Calculated properties

formula & symmetry & functional & formation energy [eV atom⁻¹] \\
\hline
trigonal HfMoSe₃Te & P3m1 & rev-vdW-DF2 & -0.80 \\
KSrP & F-43m & LDA & -0.72 \\
GaB2N2P & I-4m2 & PBEsol & -0.40 \\
tetragonal Ni₅Cd & P4/mmm & PET-OMat-S (machine-learned potential) & 0.10 \\
tetragonal SrTaIr₂Al & I4̄m2 & r²SCAN & -0.67 \\
trigonal Ta₂Nb₄C₃ & P3̄m1 & HSE06 & -0.71 \\
tetragonal In₃GaBi₄ & I4̄2m & PBEsol & 0.06 \\
orthorhombic TaMoN₂ & Cmc2₁ & MS0 & -0.68 \\